Calculated properties

| Formula | Space group | System | Functional | Remark | A(⁹¹Zr) principal value (smallest in magnitude) [MHz] | A(⁹¹Zr) principal value (middle in magnitude) [MHz] | Largest-magnitude principal value of the ⁹¹Zr hyperfine tensor [MHz] |
|---|---|---|---|---|---|---|---|
| monoclinic O2Zr | P2_1/c | Ta_Zr–Mg_Zr complex, charge 0, spin 1/2, about C1 symmetry, nucleus: Zr with 7 O at 2.03 to 2.27 Å, 2.2 Å from the atom with the most spin | HSE06 | this charge is never the stable one; the isotropic part is numerically unsure by about 3 MHz; the isotropic part lacks core polarization | 10.3 | 10.6 | 12.4 |
| HfO4Zr | Pc | H_i–Ti_Hf complex, polar orthorhombic phase, Hf and Zr in alternate (001) planes, charge 0, spin 1/2, about C1 symmetry, nucleus: Zr with 7 O at 2.04 to 2.26 Å, 3.33 Å from the atom with the most spin | HSE06 | hardly checked against measurements for such a metal; the isotropic part is numerically unsure by about 3 MHz; the isotropic part lacks core polarization | -4.06 | -4.52 | -4.81 |